DFT results

Compound & Space group & Theory & Remark & E_f [eV per atom] \\
\hline
Pb5Si2Sn & Amm2, orthorhombic & r2SCAN meta-GGA & - & 0.30 \\
RuSn2 & I4/mcm, tetragonal & optB88-vdW & doubtful: it includes the strain energy of another functional's geometry & -0.09 \\